First-principles data

Crystal	Space group	Case	experiment	Method	Remark	Result
orthorhombic AgCuSe	Cmcm	-	AgCuSe (eucairite): density 7.7 g/cm³	r²SCAN	-	density 6.92 g/cm³; energy above competing phases 42 meV/atom; cohesive energy 3.21 eV/atom
orthorhombic CsAsSeS5	Pmn2_1	-	-	r2SCAN+rVV10	-	density 3.18 g/cm³; energy above competing phases 40 meV/atom; cohesive energy 3.12 eV/atom
hexagonal Li3N	P6/mmm	-	-	r²SCAN	-	net moment 0.00 μB/atom
monoclinic Lu2Sc3O7	C2/m	-	-	GGA-PBEsol	-	energy of formation -3.52 eV/atom
MgCdZn2S4	Pmm2	-	-	a search for surface states (r2SCAN)	may differ on a face or cut of like energy	computed part of the gap that surface states fill 0.25 eV; computed reach of filled surface states into the gap 0.25 eV; computed reach of empty surface states into the gap 0.00 eV
Sc6Hf2WC8	Cm	-	-	r²SCAN	-	volume 13.3 Å³/atom
HfZrAl19B42	Pm	-	-	r²SCAN	-	bulk modulus 194 GPa
rhombohedral Ir2Mo3O12	R-3c	-	-	r2SCAN+U	-	energy of formation -1.57 eV/atom
triclinic Si2As2H7	P-1	-	-	the RPA on formation and cohesion (on r2SCAN's orbitals)	from grey As	formation energy by the RPA 0.03 eV per atom
monoclinic U4Zr5C9	C2/m	-	-	r²SCAN	-	energy of formation -0.67 eV/atom
monoclinic Cs2SrCaI6	P2_1/c	-	-	HSE	-	computed band gap 5.08 eV
cubic Sc2C (100)	Fd-3m	-	-	r²SCAN	-	surface energy 1.20 J/m2
orthorhombic Be4BPS4 (100)	Pmn2_1	-	-	r²SCAN	-	surface energy 0.88 J/m2
orthorhombic NaIn3Se3	Pnnm	-	-	HSE	-	computed least direct gap 1.35 eV; computed band gap with spin-orbit coupling 1.31 eV
orthorhombic Rb2Cd2BrCl5	Pmc2_1	-	-	r2SCAN+rVV10	-	binding energy of a hydrogen-like donor 85.35 meV; orbital radius of a hydrogen-like donor 9.7 Å; static permittivity that screens a point charge 9.7
Hf9N10	P-1	-	-	r²SCAN	-	bulk modulus 257 GPa
monoclinic CrNb4V2SiO20	P2	-	-	r2SCAN+rVV10	-	net moment 0.00 μB/atom
monoclinic Cu2Nb3O10	P2_1/c	-	-	r²SCAN	-	largest atomic moment 0.87 μB; magnetisation 0.21 T; size of the spin polarisation at Fermi level 100 %; lead of parallel spins over the best other order 6 meV per magnetic atom
rhombohedral Ru8PdPt	R3m	-	-	r²SCAN	-	net moment 0.00 μB/atom
rhombohedral Th5InAs4	R-3m	-	-	r²SCAN	-	energy of formation -1.30 eV/atom
hexagonal LiNd3SiS7	P6_3	-	-	r²SCAN	4f moments left out	net moment 0.00 μB/atom
MgBeP4O12	C2221	(010) surface	-	r²SCAN	-	surface energy 0.86 J/m2
orthorhombic Cu6GaGe (001)	Pmm2	-	-	r²SCAN	-	surface energy 1.11 J/m2
rhombohedral Sb(N3)3 (10-14)	R-3	-	-	r2SCAN+rVV10	-	surface energy 0.20 J/m2